Computed values

SnPbGeSi3N8 (Pm), +1% biaxial strain in the (001) plane | PBE | longest Pb–X distance (X = first-shell neighbor): 2.203 Å | out-of-plane strain normal to (001): -0.703 %
monoclinic Sn6PbSi3 (Cm), -1.5% axial strain in the [100] direction | r2SCAN | longest Pb–X distance (X = first-shell neighbor): 2.899 Å | mean transverse strain ε_trans: 0.319 %
orthorhombic Pb2SnS2Se (Imm2), +1% axial strain in the [100] direction | PBEsol | longest Pb–X distance (X = first-shell neighbor): 3.058 Å | mean transverse strain ε_trans: -0.321 %
orthorhombic Pb2FeTaO6 (Pmm2), -1% biaxial strain parallel to (010) | PBE (remark: not the ground state) | longest Pb–X distance (X = first-shell neighbor): 2.861 Å | out-of-plane strain normal to (010): 0.795 %
orthorhombic Pb2ZrTiO6 (Amm2) | PBE | longest Pb–X distance (X = first-shell neighbor): 3.029 Å
Ba2TiPbO6 (Amm2) | PBEsol | longest Pb–X distance (X = first-shell neighbor): 2.183 Å
orthorhombic Pb2SnSe3 (Pmmm), under an applied pressure of 1.5 GPa | PBEsol | longest Pb–X distance (X = first-shell neighbor): 3.199 Å | relative change in volume ΔV/V0: -2.469 %
BaPb2As2O8 (P1), +1% biaxial strain in the (010) plane | PBEsol | longest Pb–X distance (X = first-shell neighbor): 2.993 Å | out-of-plane strain normal to (010): -1.132 %
BaPbHfZrO6 (Pmmm), +1.5% biaxial strain in the (001) plane | PBEsol | longest Pb–X distance (X = first-shell neighbor): 2.979 Å | out-of-plane strain normal to (001): -1.109 %
Cs2PbCdBr6 (Pmm2), +1.2% uniaxial strain along [010] | LDA | longest Pb–X distance (X = first-shell neighbor): 2.943 Å | mean transverse strain ε_trans: -0.295 %